Crystal & Case & Method & Remark & Result \\
\hline
amorphous mixed oxide of indium, gallium and zinc in the atomic proportions 1:4:1 & In atom (neighbours O at 2.08, 2.16, 2.20, 2.34 and 2.43 Å; H at 1.84 Å; nearest metal Ga at 3.19 Å; 1.84 Å from the defect) at an O vacancy holding one H (charge -1; as H on metal; the missing O was bonded to 1 In, 2 Ga and 1 Zn; nearest metals Zn at 2.1 Å, In at 2.2 Å, Ga at 2.2 Å, Ga at 2.8 Å and Zn at 3.1 Å) & HSE06 ΔSCF on r2SCAN geometries & not checked against measurements; a learned potential made the glass; it may ionize in a larger cell; metals trap two of the electrons, and in HSE06 such forms are almost never as stable as charge +1; without the cell's charged background, about 0.2 eV higher per unit of positive charge & In 3d BE shift vs. mean In BE of the defect-free film -0.72 eV \\
gaseous Hf(OMe)4(py) & name: tetramethoxo(pyridine)hafnium & ωB97X-D3(BJ) & - & largest angle subtended at Hf by two O atoms 120 ° \\
clean aluminum (111) surface & ordered monolayer of the carboxylic acid C7H5F9O2 (R-COOH → RCOO* + ½ H2, R = 1H,1H,2H,2H-perfluorohexyl), grafting density 2.42 molecules/nm², 1 per simulation cell & rev-vdW-DF2 & not checked against measurements; a thicker slab binds a little more weakly & energy change per molecule on reaction of the gas with the uncoated surface (negative if energy is released) -2.19 eV; area-normalised energy of reaction between the uncoated substrate and the vapour (negative when exothermic) -5.3 eV/nm² \\
monoclinic O2Zr & As-for-O substitution (As_O), O site type: 3 × Zr at mean 2.09 Å, spin polarization 0 μB at q = +5 and 1 μB at q = +4, metastable minimum used for q = +4 & HISS & it has rearranged away from the named sites; one charge is never the lowest (negative U); such values missed their lab check & energy released on relaxing charge state +5 from the equilibrium geometry of charge state +4 to its own 1.19 eV; Huang–Rhys S of the final charge state +5 after a vertical transition at the geometry of charge state +4 29; accepting-mode phonon energy ħΩ for charge state +5, along the +5/+4 configuration coordinate 35 meV; energy released on relaxing charge state +4 from the equilibrium geometry of charge state +5 to its own 1.03 eV; Huang–Rhys S of the final charge state +4 after a vertical transition at the geometry of charge state +5 28; accepting-mode phonon energy ħΩ for charge state +4, along the +5/+4 configuration coordinate 30 meV \\